{"compound": "In5PtIrLa", "space_group": "Imm2, orthorhombic", "method": "r2SCAN", "ρλ along the worst axis [×10⁻¹⁶ Ω m²]": 26.2}
{"compound": "Pt2IrMg4", "space_group": "R-3m, rhombohedral", "method": "r2SCAN", "ρλ along the worst axis [×10⁻¹⁶ Ω m²]": 19.4}
{"compound": "Ni3La4Sb8", "space_group": "P-4m2, tetragonal", "method": "r2SCAN+rVV10", "ρλ along the worst axis [×10⁻¹⁶ Ω m²]": 259}
{"compound": "RhSc2Ge2", "space_group": "C2/m, monoclinic", "method": "r2SCAN", "ρλ along the worst axis [×10⁻¹⁶ Ω m²]": 38.7}
{"compound": "Sn3AlCu4La2", "space_group": "P-4m2, tetragonal", "method": "r2SCAN", "ρλ along the worst axis [×10⁻¹⁶ Ω m²]": 25.9}
{"compound": "AgY4Te2Se", "space_group": "P2/m, monoclinic", "method": "r2SCAN+rVV10", "ρλ along the worst axis [×10⁻¹⁶ Ω m²]": 36.3}
{"compound": "Ni4Zr2HfP4", "space_group": "Pm, monoclinic", "method": "r2SCAN", "ρλ along the worst axis [×10⁻¹⁶ Ω m²]": 91.8}
{"compound": "Cu2Ir3", "space_group": "R-3m, rhombohedral", "method": "r2SCAN", "ρλ along the worst axis [×10⁻¹⁶ Ω m²]": 11.1}
{"compound": "ZnAuYLa", "space_group": "P4mm, tetragonal", "method": "r2SCAN", "ρλ along the worst axis [×10⁻¹⁶ Ω m²]": 26.9, "spin polarization of the current [%]": -13}
{"compound": "Al3Ni2Th", "space_group": "P6/mmm, hexagonal", "method": "r2SCAN", "ρλ along the worst axis [×10⁻¹⁶ Ω m²]": 17.9}
{"compound": "Y3TaB7", "space_group": "Cmcm", "method": "r2SCAN", "ρλ along the worst axis [×10⁻¹⁶ Ω m²]": 51.5}
{"compound": "Pt5CrV4", "space_group": "P4/mmm, tetragonal", "method": "r2SCAN", "ρλ along the worst axis [×10⁻¹⁶ Ω m²]": 21.3}